Calculated properties

DFT-r2SCAN run on In3AgCa2 in Pmm2 finished: absorption cross section per unit volume of a small sphere in water from 400 to 700 nm = 22 μm²/μm³, absorption cross section per unit volume of a small sphere in water from 700 to 1350 nm = 3.4 μm²/μm³
r²SCAN+rVV10 run on Ni2SbSe2 in P63/mmc finished: mean atoms-in-molecules (AIM) charge on Ni = 0.12 e, mean atoms-in-molecules (AIM) charge on Sb = 0.48 e, mean atoms-in-molecules (AIM) charge on Se = -0.36 e
r²SCAN+rVV10 run on C8H10Cd2N4O10S in P-1 finished: stiffness coefficient c24 = -2.5 GPa, stiffness coefficient c25 = -0.4 GPa, stiffness coefficient c26 = -1.7 GPa, stiffness coefficient c34 = -23.2 GPa, stiffness coefficient c35 = 1.4 GPa, stiffness coefficient c36 = 0.9 GPa
r²SCAN+U run on VSbO2Cl in P21/m finished: VB1–VB2 splitting in the spin channel of the VBM = 0.23 eV
r²SCAN+U run on henmilite (Ca2Cu[B(OH)4]2(OH)4) in P-1 finished: largest sphere-integrated spin magnetic moment = 0.69 μ_B
DFT-r2SCAN run on Np2SrCs3O9 in P-3m1 finished: DOS(EF) (with SOC) = 0.74 per eV per atom
r²SCAN+rVV10 shifted to the HSE06 gap run on Cd2KCs2Cl7 in I4/mmm finished: direct optical absorption onset E_onset at 1 μm⁻¹ = 4.51 eV, computed absorption threshold measured from the band-gap energy = 0.63 eV, direct optical absorption onset E_onset at 10 μm⁻¹ = 6.04 eV, direct-transition absorption coefficient α(589 nm) = 0.00 per μm, maximum theoretical PV efficiency for a 0.5-micrometer-thick absorber (direct absorption only) = 0.0 %
r²SCAN+rVV10 shifted to the HSE06 gap run on Cs3LaBi2O6 in P-3m1 finished: n(E ⊥ c) at 589 nm = 2.04, refractive index at 589 nm for light polarized along c = 1.98